Relaxed structures from a DFT study of a Ga vacancy near the interface of SiO2 on GaN(1-100)

They can include metastable forms and reference structures, such as a clean host or a free molecule. Learned potentials proposed many of the starting structures, and made any amorphous part.

A periodic cell (Ga79H4N80O70Si35, charge +3), relaxed in r2SCAN:
268
Lattice="12.7344 0 0 0 10.3688 0 -0.7418 0.9081 25.2844" pbc="T T T"
N 10.838 4.62 0.26
Ga 10.881 2.698 0.516
N 1.439 4.798 0.466
Ga 12.482 5.737 0.531
Ga 1.41 2.836 0.637
N 7.719 4.648 0.624
N 4.567 4.875 0.626
Ga 1.46 8.133 0.591
N 10.851 9.904 0.639
N 1.487 10.091 0.575
Ga 7.739 8.038 0.656
Ga 10.917 7.983 0.651
Ga 4.61 2.922 0.774
Ga 4.58 8.096 0.774
N 4.625 10.05 0.796
Ga 7.739 2.739 0.884
N 7.695 10.004 0.861
Ga 12.533 0.239 1.424
N 12.515 2.23 1.537
Ga 9.361 5.35 1.515
Ga 2.957 5.536 1.543
N 12.582 7.399 1.533
Ga 6.194 5.446 1.615
N 9.358 7.307 1.573
Ga 9.324 0.221 1.692
Ga 3.008 0.333 1.659
N 9.41 2.149 1.679
N 2.977 2.286 1.66
N 6.174 7.391 1.666
N 2.939 7.466 1.672
Ga 6.159 0.295 1.801
N 6.127 2.236 1.806
N 9.285 4.735 3.318
N 12.572 10.012 3.331
Ga 12.5 2.483 3.395
N 2.947 4.839 3.409
Ga 9.386 7.918 3.44
Ga 12.539 7.993 3.382
Ga 2.983 2.876 3.474
Ga 9.348 2.854 3.462
N 6.16 4.823 3.474
Ga 6.185 8.02 3.494
Ga 2.992 8.082 3.476
N 9.317 9.91 3.483
N 2.99 10.027 3.481
Ga 6.166 2.876 3.577
N 6.153 9.969 3.585
N 12.289 4.846 3.812
Ga 7.836 5.43 4.326
Ga 10.939 10.43 4.331
Ga 1.39 0.239 4.364
Ga 7.772 0.238 4.426
Ga 4.567 0.279 4.444
N 10.926 2.105 4.373
N 1.365 2.237 4.385
N 4.54 2.235 4.442
N 7.78 2.192 4.44
N 11.388 5.153 4.432
Ga 4.596 5.475 4.37
N 1.389 7.439 4.415
N 4.558 7.413 4.419
N 7.778 7.37 4.404
N 11 7.564 4.38
Ga 1.584 5.568 4.486
Ga 10.931 2.346 6.222
Ga 1.387 2.836 6.23
Ga 7.76 2.83 6.248
N 1.401 4.809 6.234
N 4.57 4.809 6.214
N 7.779 4.791 6.21
Ga 7.748 8.033 6.216
Ga 10.971 8.012 6.199
N 1.392 10.012 6.218
Ga 4.567 2.848 6.264
Ga 4.57 8.048 6.26
Ga 1.414 8.081 6.258
N 4.556 9.994 6.266
N 7.755 9.972 6.265
N 10.958 10.022 6.256
Ga 2.982 0.267 7.186
N -0.194 2.218 7.168
N 2.961 2.223 7.153
N 6.171 2.215 7.166
N 9.34 2.2 7.199
Ga 6.143 5.446 7.152
Ga 3.049 5.463 7.2
N -0.174 7.433 7.225
N 2.972 7.407 7.209
N 6.165 7.39 7.167
N 9.38 7.403 7.168
Ga -0.165 10.574 7.203
Ga 6.154 10.623 7.175
Ga 9.323 10.56 7.197
Ga 9.055 5.56 7.342
Ga 0.106 5.587 7.362
Ga -0.22 2.834 9.022
Ga 2.975 2.844 8.997
Ga 6.169 2.848 9.008
N -0.22 4.8 9.017
N 2.967 4.808 8.998
N 6.179 4.808 8.987
N 9.367 4.791 9.019
Ga 6.152 8.032 9.024
Ga 9.385 8.049 9.044
N -0.192 9.992 9.024
N 2.964 9.99 9.003
N 6.153 9.979 8.99
N 9.357 9.988 9.02
Ga 9.344 2.832 9.057
Ga 2.975 8.049 9.09
Ga -0.166 8.06 9.136
N 1.376 2.195 9.874
N 4.574 2.196 9.879
Ga 4.579 5.457 9.92
N 7.776 7.365 9.873
Ga 4.563 10.603 9.941
Ga 7.729 10.636 9.915
N 7.745 2.224 9.963
N 10.938 2.219 9.956
Ga 7.737 5.419 10.005
Ga 10.932 5.445 10.005
Ga 1.419 5.478 9.992
N 4.564 7.402 9.993
N 10.964 7.386 9.975
Ga 1.403 10.598 9.986
Ga 10.949 10.627 9.956
N 1.415 7.415 10.099
Ga 4.556 2.847 11.696
Ga 1.381 2.868 11.678
N 4.566 4.806 11.703
Ga 7.775 8.042 11.681
N 4.536 9.962 11.747
N 7.726 9.985 11.698
Ga 10.945 2.856 11.824
N 1.363 4.83 11.756
N 7.782 4.775 11.817
N 10.911 4.803 11.818
Ga 10.964 8.016 11.827
N 1.391 9.94 11.79
N 10.951 9.963 11.751
Ga 7.71 2.833 11.852
Ga 4.579 8.031 11.887
Ga 1.429 8.027 12.088
N 2.954 2.225 12.541
N -0.161 2.152 12.631
N 6.254 7.334 12.629
Ga 9.327 10.589 12.638
N 6.09 2.139 12.734
N 9.339 2.154 12.665
Ga 2.995 5.419 12.702
Ga 6.144 5.384 12.703
N 9.323 7.42 12.67
Ga 6.136 10.548 12.706
Ga -0.199 10.555 12.738
Ga -0.213 5.376 12.799
Ga 9.338 5.443 12.841
Ga 2.972 10.618 12.762
N -0.237 7.324 12.928
N 3.1 7.369 13.133
H 9.364 2.439 13.649
Si 2.894 2.857 14.198
O 2.878 4.444 14.184
O 5.993 4.399 14.209
O 6.092 9.53 14.213
O 9.165 9.769 14.22
H 2.901 10.263 14.232
Si 0.03 2.756 14.283
O -0.202 4.338 14.281
Si 6.372 7.96 14.291
Si 9.219 8.174 14.294
O -0.221 9.608 14.293
Si 5.762 2.826 14.357
O 9.411 4.95 14.575
Si 12.158 8.07 14.553
O 1.504 2.289 14.801
O 4.276 2.342 14.837
Si 3.634 7.467 14.947
O 7.831 7.584 14.911
O 5.21 7.055 14.954
O 10.611 7.732 14.955
O 11.638 1.903 15.056
O 6.687 2.112 15.427
O 3.695 8.907 15.718
O 0.184 7.36 15.768
O 2.857 6.424 15.891
Si 9.317 4.66 16.162
Si 11.335 2.253 16.609
O 10.341 3.493 16.598
O 7.867 4.088 16.555
Si 7.248 2.641 16.85
O 8.21 1.403 17.159
O 9.595 5.881 17.172
O -0.011 2.698 17.286
Si 3.892 9.158 17.332
O 10.751 0.975 17.395
Si 0.096 7.574 17.395
Si 2.778 6.398 17.531
O 0.398 9.154 17.572
O 2.79 10.291 17.689
O 1.231 6.572 17.968
O 3.616 7.702 18.007
O 5.288 9.616 18.032
O 6.246 2.876 18.075
Si 9.343 1.012 18.197
O 3.409 5.081 18.216
O 11.454 7.288 18.167
Si 1.42 9.982 18.497
Si 10.093 6.517 18.564
Si 0.392 2.487 18.837
O 9.05 9.964 18.833
O 0.783 0.95 19.089
O 1.59 3.47 19.137
O 8.908 7.457 19.123
O 9.389 2.173 19.325
O 4.094 2.744 19.383
Si 3.068 3.98 19.368
Si 5.682 2.511 19.534
Si 5.62 9.812 19.636
O 1.791 8.999 19.702
O 11.909 2.878 19.806
O 10.408 5.522 19.832
Si 8.538 8.837 19.848
O 6.012 0.985 19.908
O 6.931 8.944 20.075
Si 10.54 2.348 20.447
O 4.3 9.486 20.545
O 6.313 3.415 20.737
Si 2.884 8.736 20.835
O 3.114 4.594 20.859
O 3.201 7.171 20.897
O 8.101 5.338 21.04
O 10.806 0.894 21.081
Si 9.69 5.043 21.2
O 5.421 5.838 21.238
O 9.416 8.998 21.23
O 9.994 3.475 21.464
Si 6.643 4.8 21.488
Si 3.819 5.854 21.525
O 12.055 8.945 21.783
Si 10.683 9.834 21.808
O 2.061 9.128 22.173
O 10.264 5.771 22.582
Si 0.577 9.275 22.783
O 6.752 4.733 23.125
O 3.428 5.8 23.121
O 0.286 10.862 23.122
O 10.496 10.227 23.383
O 2.629 0.934 23.805
O 8.222 11.061 23.788
O 8.23 6.768 23.884
O 5.429 11.106 23.853
Si 9.787 6.396 23.975
O 5.597 6.868 24.092
Si 9.764 0.992 24.242
Si 1.098 1.327 24.205
Si 6.884 5.926 24.185
O 0.529 8.427 24.178
O 10.191 2.537 24.31
O 0.77 2.886 24.33
Si 4.013 6.654 24.341
H 7.014 8.771 24.432
Si 6.867 1.198 24.496
Si 4.035 1.342 24.456
O 4.077 2.937 24.522
O 10.646 7.704 24.473
O 3.435 8.127 24.522
O 6.972 2.77 24.616
H 1.009 5.871 24.784

A periodic cell (Ga79H4N80O70Si35, charge +2, net moment 1 μB), relaxed in r2SCAN:
268
Lattice="12.7344 0 0 0 10.3688 0 -0.7418 0.9081 25.2844" pbc="T T T"
N 10.845 4.628 0.267
Ga 10.893 2.701 0.531
N 1.438 4.802 0.473
Ga 12.503 5.776 0.505
N 7.711 4.642 0.642
N 4.563 4.88 0.627
Ga 1.469 8.15 0.6
N 1.488 10.103 0.582
Ga 1.403 2.835 0.654
Ga 7.745 8.035 0.689
Ga 10.918 7.989 0.683
N 10.837 9.91 0.655
Ga 4.6 2.922 0.783
Ga 4.578 8.101 0.789
N 4.626 10.054 0.804
Ga 7.72 2.728 0.892
N 7.706 10.008 0.879
Ga 12.533 0.241 1.453
N 12.512 2.226 1.546
Ga 9.353 5.321 1.518
N 12.592 7.432 1.526
Ga 2.956 5.539 1.567
Ga 6.178 5.456 1.625
N 9.367 7.27 1.617
Ga 9.328 0.245 1.727
Ga 3.009 0.337 1.679
N 9.401 2.194 1.697
N 2.974 2.291 1.666
N 6.175 7.396 1.673
N 2.943 7.469 1.675
Ga 6.158 0.291 1.818
N 6.117 2.233 1.809
N 11.485 5.381 3.297
Ga 12.503 2.485 3.422
N 2.96 4.84 3.413
Ga 12.541 8.024 3.409
N 12.553 10.038 3.353
Ga 2.977 2.874 3.494
Ga 9.335 2.949 3.474
N 6.167 4.813 3.462
Ga 9.406 7.94 3.479
Ga 6.193 8.017 3.515
Ga 2.991 8.076 3.494
N 9.34 9.928 3.503
N 2.993 10.021 3.484
Ga 6.154 2.863 3.589
N 12.393 4.796 3.621
N 6.165 9.968 3.592
Ga 1.395 0.234 4.391
Ga 7.785 0.247 4.446
Ga 10.932 0.172 4.39
N 1.373 2.221 4.387
N 4.54 2.229 4.445
N 7.785 2.219 4.426
N 10.907 2.22 4.392
Ga 7.792 5.402 4.373
Ga 4.598 5.469 4.4
N 7.798 7.341 4.399
N 1.389 7.432 4.413
N 4.568 7.407 4.417
N 11.011 7.49 4.375
Ga 4.568 0.271 4.462
Ga 1.605 5.56 4.534
N 1.401 4.8 6.241
N 4.575 4.81 6.224
N 7.786 4.787 6.209
Ga 10.982 7.992 6.218
N 1.389 9.995 6.221
N 10.964 9.978 6.232
Ga 1.377 2.836 6.25
Ga 7.78 2.831 6.273
Ga 10.94 2.794 6.252
Ga 4.569 2.852 6.278
Ga 4.572 8.037 6.276
Ga 7.783 8.014 6.254
Ga 1.39 8.057 6.292
N 4.56 9.984 6.267
N 7.771 9.966 6.258
N 10.957 4.717 6.468
N 2.968 2.21 7.148
N -0.2 2.192 7.155
N 6.175 2.203 7.156
N 9.357 2.183 7.184
Ga 6.182 5.44 7.155
Ga -0.169 5.47 7.204
Ga 3.01 5.45 7.201
Ga 9.332 5.454 7.189
N -0.172 7.4 7.215
N 2.977 7.398 7.203
N 6.171 7.386 7.159
N 9.383 7.388 7.154
Ga -0.196 10.606 7.18
Ga 2.974 10.624 7.185
Ga 6.169 10.612 7.171
Ga 9.368 10.596 7.174
Ga -0.214 2.835 9.001
Ga 2.975 2.836 8.992
Ga 6.178 2.84 9.002
Ga 9.35 2.833 9.036
N -0.199 4.794 9.016
N 2.975 4.795 8.996
N 6.183 4.795 8.98
N 9.355 4.785 9.012
Ga 6.16 8.02 9.018
Ga 9.386 8.021 9.003
N -0.191 9.97 9
N 2.969 9.976 8.997
N 6.158 9.969 8.982
N 9.364 9.972 8.995
Ga -0.165 8.026 9.089
Ga 2.974 8.034 9.085
N 1.381 2.178 9.866
N 4.58 2.185 9.87
N 10.943 2.202 9.943
Ga 4.583 5.444 9.903
Ga 1.392 5.462 9.944
N 7.778 7.359 9.863
Ga 4.567 10.593 9.927
Ga 7.748 10.623 9.892
Ga 10.955 10.61 9.928
N 7.75 2.209 9.954
Ga 7.769 5.409 9.956
Ga 10.938 5.414 9.973
N 4.569 7.392 9.986
N 10.965 7.366 9.956
Ga 1.392 10.583 9.96
N 1.418 7.404 10.089
Ga 4.561 2.84 11.681
Ga 1.385 2.864 11.657
N 1.37 4.826 11.735
N 4.573 4.798 11.692
Ga 7.782 8.031 11.66
N 4.541 9.954 11.737
N 7.731 9.975 11.683
N 10.957 9.95 11.733
Ga 7.719 2.829 11.828
Ga 10.949 2.845 11.796
N 7.786 4.77 11.796
N 10.915 4.792 11.81
Ga 10.966 8.001 11.79
N 1.395 9.931 11.774
Ga 4.585 8.022 11.87
Ga 1.426 8.013 12.049
N 2.958 2.221 12.53
N -0.156 2.144 12.622
N 9.344 2.143 12.65
N 6.26 7.328 12.62
Ga 9.334 10.579 12.613
N 6.097 2.133 12.726
Ga 2.995 5.41 12.676
Ga 6.156 5.374 12.677
N 9.329 7.412 12.656
Ga -0.196 10.544 12.712
Ga 6.144 10.541 12.685
Ga 2.972 10.611 12.741
Ga -0.207 5.365 12.771
Ga 9.342 5.432 12.813
N -0.233 7.317 12.912
N 3.107 7.362 13.125
H 9.37 2.427 13.632
Si 2.9 2.857 14.18
O 2.89 4.444 14.171
O 6.002 4.398 14.197
O 6.099 9.529 14.202
O 9.175 9.763 14.204
H 2.901 10.265 14.214
Si 0.038 2.756 14.262
Si 5.766 2.825 14.339
O -0.195 4.337 14.269
Si 6.381 7.957 14.274
Si 9.227 8.168 14.271
O -0.222 9.607 14.28
Si 12.16 8.065 14.525
O 9.405 4.964 14.567
O 1.511 2.294 14.796
O 4.281 2.344 14.829
Si 3.64 7.463 14.921
O 7.839 7.586 14.901
O 10.616 7.727 14.945
O 5.219 7.062 14.956
O 11.65 1.913 15.059
O 6.686 2.121 15.427
O 3.69 8.901 15.709
O 0.187 7.367 15.756
O 2.866 6.425 15.882
Si 9.313 4.676 16.147
Si 11.341 2.279 16.601
O 10.339 3.512 16.597
O 7.867 4.104 16.558
Si 7.244 2.658 16.842
O 8.204 1.422 17.174
O 9.588 5.891 17.173
O -0.013 2.731 17.293
Si 3.893 9.156 17.315
O 10.756 1.006 17.401
Si 0.097 7.579 17.375
Si 2.78 6.404 17.515
O 0.398 9.158 17.571
O 2.796 10.292 17.683
O 1.233 6.579 17.957
O 3.616 7.706 18.006
O 5.287 9.618 18.026
O 6.244 2.896 18.072
Si 9.348 1.035 18.198
O 3.406 5.089 18.215
O 11.461 7.289 18.162
Si 1.423 9.988 18.487
Si 10.096 6.527 18.557
Si 0.393 2.499 18.836
O 9.067 9.984 18.838
O 0.788 0.961 19.074
O 8.919 7.474 19.127
O 1.589 3.479 19.156
O 9.392 2.188 19.336
O 4.092 2.755 19.386
Si 3.068 3.993 19.368
Si 5.681 2.523 19.527
Si 5.621 9.822 19.625
O 1.792 9.017 19.704
O 11.917 2.882 19.819
O 10.405 5.535 19.833
Si 8.547 8.856 19.846
O 6.01 0.996 19.898
O 6.939 8.962 20.069
Si 10.545 2.358 20.454
O 4.306 9.496 20.544
O 6.309 3.425 20.737
Si 2.887 8.75 20.833
O 3.123 4.607 20.86
O 3.205 7.185 20.899
O 10.808 0.907 21.096
O 8.101 5.344 21.052
Si 9.692 5.054 21.202
O 5.428 5.852 21.248
O 9.417 9.014 21.236
O 10.002 3.489 21.471
Si 6.643 4.805 21.494
Si 3.823 5.87 21.528
O 12.056 8.957 21.792
Si 10.685 9.846 21.82
O 2.063 9.137 22.174
O 10.264 5.785 22.586
Si 0.581 9.285 22.79
O 6.747 4.731 23.133
O 3.432 5.814 23.123
O 0.293 10.871 23.131
O 10.501 10.238 23.395
O 2.632 0.946 23.813
O 8.22 11.052 23.792
O 8.227 6.762 23.897
O 5.433 11.104 23.869
Si 9.786 6.402 23.983
O 5.601 6.869 24.108
Si 1.1 1.337 24.219
Si 6.881 5.922 24.196
O 0.532 8.432 24.184
Si 9.757 0.992 24.26
O 10.173 2.54 24.323
O 0.772 2.897 24.336
Si 4.012 6.663 24.351
Si 6.872 1.192 24.511
Si 4.038 1.346 24.47
O 4.09 2.942 24.527
O 10.634 7.717 24.474
O 3.448 8.142 24.523
H 7.066 8.764 24.466
O 6.989 2.765 24.622
H 1.025 5.863 24.796

A periodic cell (Ga79H4N80O70Si35, charge +2, net moment 1 μB), relaxed in r2SCAN:
268
Lattice="12.7344 0 0 0 10.3688 0 -0.7418 0.9081 25.2844" pbc="T T T"
N 10.905 4.619 0.121
Ga 10.929 2.702 0.501
N 1.468 4.805 0.469
Ga 12.526 5.763 0.501
N 7.759 4.662 0.644
N 4.595 4.9 0.646
Ga 10.964 8.026 0.629
Ga 7.736 8.08 0.649
Ga 1.475 8.159 0.597
N 10.861 9.938 0.638
N 1.497 10.115 0.584
Ga 1.415 2.844 0.675
Ga 4.611 2.942 0.799
Ga 4.582 8.121 0.782
N 4.638 10.074 0.797
Ga 7.751 2.744 0.921
N 7.705 10.039 0.859
Ga 9.438 5.458 1.194
Ga 12.551 0.252 1.483
N 9.377 7.33 1.545
N 12.598 7.415 1.501
N 12.517 2.246 1.563
Ga 6.21 5.491 1.627
Ga 2.966 5.555 1.567
Ga 9.343 0.219 1.705
Ga 3.016 0.346 1.683
N 9.432 2.185 1.687
N 2.991 2.3 1.674
N 6.191 7.424 1.669
N 2.954 7.485 1.67
Ga 6.164 0.317 1.814
N 6.138 2.262 1.819
N 10.221 4.579 2.988
N 11.378 4.683 3.119
N 12.578 9.985 3.337
N 2.949 4.843 3.409
Ga 12.521 7.947 3.403
Ga 12.472 2.519 3.455
Ga 9.431 2.58 3.548
Ga 2.973 2.875 3.505
N 6.188 4.827 3.471
Ga 9.42 7.933 3.465
Ga 2.98 8.088 3.495
Ga 6.17 8.059 3.505
N 9.327 9.934 3.49
N 2.995 10.033 3.486
Ga 6.168 2.865 3.607
N 6.155 9.995 3.588
Ga 1.377 0.229 4.389
N 1.365 2.24 4.382
N 7.794 2.221 4.446
Ga 4.559 5.473 4.411
N 1.393 7.419 4.409
N 4.565 7.411 4.413
N 7.777 7.393 4.408
N 10.991 7.52 4.357
Ga 10.974 10.414 4.424
Ga 7.777 0.215 4.467
Ga 4.558 0.283 4.476
N 10.97 2.047 4.474
N 4.549 2.244 4.451
Ga 1.633 5.571 4.578
Ga 7.503 5.56 4.625
N 1.384 4.778 6.239
N 4.566 4.814 6.231
Ga 10.973 7.936 6.207
N 1.382 9.983 6.215
Ga 1.361 2.82 6.265
Ga 7.786 2.813 6.314
Ga 4.562 2.852 6.296
Ga 10.95 2.858 6.3
N 10.942 4.726 6.3
N 7.76 4.77 6.279
Ga 1.362 8.042 6.305
Ga 4.561 8.034 6.288
Ga 7.794 8.032 6.313
N 10.959 9.922 6.271
N 4.556 9.981 6.269
N 7.764 9.97 6.276
N -0.194 2.165 7.174
N 2.965 2.198 7.151
N 6.165 2.198 7.166
N 9.353 2.165 7.201
Ga 2.98 5.443 7.217
Ga 6.15 5.435 7.231
Ga 9.429 5.399 7.173
Ga 12.46 5.404 7.164
N -0.182 7.36 7.214
N 2.968 7.39 7.203
N 6.161 7.38 7.168
N 9.375 7.355 7.164
Ga -0.21 10.591 7.191
Ga 2.96 10.612 7.19
Ga 6.158 10.609 7.19
Ga 9.385 10.589 7.191
Ga -0.217 2.83 9.009
Ga 2.964 2.821 9.002
Ga 6.171 2.823 9.026
Ga 9.348 2.828 9.049
N -0.195 4.781 9.022
N 2.967 4.78 9.003
N 6.164 4.777 9.021
N 9.339 4.772 9.029
Ga 6.15 8.012 9.041
Ga 9.383 7.995 9.007
N -0.194 9.945 9.008
N 9.355 9.95 9.007
N 2.963 9.963 9
N 6.149 9.959 8.994
Ga -0.176 7.996 9.078
Ga 2.961 8.021 9.093
N 1.377 2.162 9.878
N 4.569 2.17 9.88
Ga 1.369 5.444 9.947
Ga 4.561 5.432 9.928
N 7.767 7.347 9.871
Ga 4.555 10.58 9.939
Ga 7.748 10.608 9.903
Ga 10.951 10.591 9.932
N 7.743 2.193 9.965
N 10.939 2.182 9.951
Ga 7.775 5.395 9.968
Ga 10.936 5.387 9.968
N 10.959 7.345 9.96
N 4.557 7.38 9.995
Ga 1.381 10.567 9.965
N 1.412 7.388 10.093
Ga 4.551 2.827 11.693
Ga 1.379 2.853 11.665
N 1.369 4.815 11.746
N 4.561 4.784 11.711
Ga 7.776 8.017 11.667
N 4.533 9.94 11.748
N 10.951 9.934 11.739
N 7.724 9.96 11.693
Ga 7.713 2.816 11.838
Ga 10.943 2.83 11.799
N 7.774 4.756 11.808
N 10.911 4.776 11.815
Ga 10.961 7.985 11.787
N 1.391 9.917 11.78
Ga 4.576 8.008 11.883
Ga 1.419 7.999 12.045
N 2.951 2.207 12.544
N -0.162 2.131 12.632
N 6.253 7.314 12.629
Ga 9.331 10.564 12.62
N 6.088 2.12 12.732
N 9.338 2.128 12.656
Ga 2.982 5.394 12.694
Ga 6.15 5.359 12.689
N 9.325 7.396 12.659
Ga -0.202 10.532 12.713
Ga 6.138 10.527 12.693
Ga 2.962 10.598 12.75
Ga -0.214 5.352 12.771
Ga 9.338 5.415 12.805
N -0.238 7.306 12.911
N 3.102 7.348 13.137
H 9.366 2.415 13.638
Si 2.894 2.841 14.194
O 2.888 4.428 14.191
O 5.99 4.384 14.211
O 6.096 9.516 14.212
O 9.175 9.746 14.211
H 2.892 10.25 14.222
Si 0.034 2.749 14.267
Si 5.757 2.811 14.343
O -0.192 4.331 14.275
Si 6.379 7.944 14.281
Si 9.227 8.15 14.273
O -0.234 9.6 14.283
Si 12.157 8.055 14.517
O 9.39 4.922 14.553
O 1.502 2.28 14.808
O 4.275 2.325 14.843
Si 3.637 7.452 14.925
O 7.838 7.569 14.905
O 10.617 7.707 14.945
O 5.217 7.054 14.97
O 11.637 1.924 15.073
O 6.689 2.105 15.422
O 0.199 7.366 15.745
O 3.684 8.89 15.716
O 2.868 6.415 15.894
Si 9.302 4.672 16.134
Si 11.341 2.299 16.612
O 10.348 3.54 16.626
O 7.867 4.088 16.572
Si 7.237 2.643 16.837
O 9.553 5.929 17.115
O 8.196 1.409 17.18
O -0.007 2.738 17.304
Si 3.896 9.147 17.318
O 10.758 1.024 17.413
Si 0.102 7.581 17.36
Si 2.777 6.401 17.524
O 0.405 9.159 17.567
O 2.806 10.289 17.693
O 1.229 6.582 17.96
O 3.616 7.701 18.017
O 5.295 9.608 18.024
O 6.22 2.879 18.057
O 11.453 7.296 18.126
Si 9.347 1.04 18.2
O 3.398 5.088 18.234
Si 10.083 6.537 18.499
Si 1.428 9.986 18.486
Si 0.392 2.495 18.845
O 9.084 9.99 18.85
O 0.792 0.957 19.077
O 8.926 7.479 19.117
O 1.58 3.479 19.185
O 9.377 2.195 19.339
O 4.082 2.75 19.399
Si 3.06 3.991 19.384
Si 5.671 2.516 19.517
Si 5.628 9.816 19.62
O 10.388 5.498 19.736
O 1.793 9.011 19.704
O 11.912 2.871 19.827
Si 8.556 8.857 19.843
O 6.008 0.993 19.898
O 6.948 8.963 20.07
Si 10.531 2.367 20.454
O 4.315 9.484 20.54
O 6.309 3.428 20.718
Si 2.889 8.755 20.832
O 3.122 4.605 20.878
O 3.19 7.188 20.929
O 8.09 5.365 20.994
O 10.78 0.922 21.115
Si 9.682 5.068 21.118
O 5.422 5.857 21.25
O 9.425 9.003 21.238
O 9.987 3.516 21.454
Si 6.645 4.812 21.459
Si 3.819 5.87 21.54
O 12.068 8.98 21.787
Si 10.685 9.85 21.818
O 2.075 9.177 22.169
O 10.279 5.864 22.452
Si 0.593 9.312 22.785
O 6.79 4.735 23.099
O 3.445 5.81 23.141
O 0.293 10.894 23.135
O 10.497 10.233 23.396
O 2.636 0.981 23.812
O 8.227 11.093 23.784
Si 9.847 6.431 23.873
O 8.264 6.759 23.904
O 5.441 11.155 23.853
O 5.625 6.852 24.106
Si 9.771 1.012 24.243
Si 1.1 1.358 24.226
Si 6.908 5.911 24.171
O 0.556 8.454 24.174
O 10.194 2.558 24.289
O 0.768 2.916 24.35
Si 4.034 6.667 24.357
O 10.661 7.74 24.426
H 7.017 8.788 24.427
Si 6.879 1.24 24.497
Si 4.042 1.378 24.466
O 4.101 2.973 24.538
O 3.484 8.151 24.517
O 7.005 2.811 24.634
H 1.053 5.849 24.788
